DFT results

Formula  Space group  System  Functional  Remark  Result
ThSb(110) surface  Pm-3m  film 10.8 angstroms in thickness  DFT (r2SCAN)  -  calculated energy gap 0.00 eV
Ba2CuAgNi2F12  C2  -  DFT-LDA  doubtful: it includes the strain energy of another functional's geometry  formation energy from the elements -2.37 eV atom⁻¹
Sc3Ru2IrAl3  P-62m  -  PET-OMat-S (machine-learned potential)  -  Hill shear modulus 37.00 GPa; Young's modulus E in the Hill approximation 101.2 GPa; elastic modulus C11 170.5 GPa; elastic modulus C12 96.63 GPa; elastic modulus C13 112.9 GPa; elastic modulus C33 156.3 GPa
Al2AsSb  P3m1  (11-20) surface, 8.3 Å film  PET-OMat-S+D3(BJ) (machine-learned potential)  -  surface energy per unit area 0.70 J m⁻²
Ca2RuRhO6(110) surface  C2/m  film 5.9 angstroms in thickness  WC  -  net magnetization 0.10 Bohr magnetons per atom
HfPd2Cu  Pmmn  Nb substituting for Hf, 1 of 8 replaced  r²SCAN+SOC  doubtful: it includes the strain energy of another functional's geometry  substitution energy E_sub 1.27 eV
HfTaS2Se2  P3m1  P substituting for S (next to 3 Hf), 1 of 8 replaced  DFT (r2SCAN)  -  density of states N(E) averaged over approximately E_F ± 0.4 eV 0.350 states/eV per atom
Ba2MgS2I2  I4/mmm  -  hybrid DFT (HSE06)  -  calculated energy gap 3.25 eV
monoclinic CsSnCl3(001) surface  P21/c  film 15.3 angstroms in thickness  DFT (PBEsol)  -  surface energy per unit area 0.06 J m⁻²
antifluorite Li2S  Fm-3m  (110) surface, 16.1 Å film  PBEsol+D3(BJ)  -  electron affinity χ 2.06 eV
MnFe2(001) surface  Fmmm  film 6.0 angstroms in thickness  DFT (r2SCAN)  -  work function φ 4.90 eV
Ti3TaWC5  R3m  neutral Ti vacancy (site 2 of 3), 40 atoms per supercell, pure elements as reference  PET-OMat-S (machine-learned potential)  doubtful: the cell's symmetry or starting geometry may have kept it from a lower structure  formation enthalpy 6.76 eV
ZrNi2Si2  I4/mmm  Sb substituting for Si, 1 in 10  DFT (r2SCAN)  -  substitution energy E_sub 1.72 eV
VMoO5  P4/n  W substituting for Mo, 1 in 4  LDA+U  -  density of states N(E) averaged over approximately E_F ± 0.4 eV 0.004 states/eV per atom; maximum local spin moment 0.956 Bohr magnetons
Rb2MgCdF6  P4/mmm  O substituting for F (next to 2 Cd), 1 of 18 replaced  DFT (PBEsol)  doubtful  calculated largest gap near E_F 3.784 eV
Ti3CrN4  Pmmm  neutral Cr on the Ti site (site 1 of 2), 32-atom supercell  DFT (r2SCAN)  -  density of states N(E) averaged over approximately E_F ± 0.4 eV 0.384 states/eV per atom; spin polarisation of the electronic states near the Fermi level -1.26 %; net magnetic moment of the simulation cell (spin only) 11.09 Bohr magnetons; maximum local spin moment 2.393 Bohr magnetons